According to HISS, a V_In centre in the near-interface region of Al2O3 on cation-terminated In0.5Ga0.5As(001) (in In0.5Ga0.5As, 0.3 Å from Al2O3/In0.5Ga0.5As interface 2, lower cation-terminated In0.5Ga0.5As(001) face, site coordinated by 2 As and 3 O) (remark: one site in one model; one charge is only metastable; the defect moves or rebonds away from this site; includes a wider rearrangement of the stack; not converged with the cell's size; the same calculation in HSE06 missed its lab check) has a transition level above valence band of In0.5Ga0.5As (+2/+1) of -0.59 eV and a transition level above valence band of In0.5Ga0.5As (+1/0) of 0.89 eV.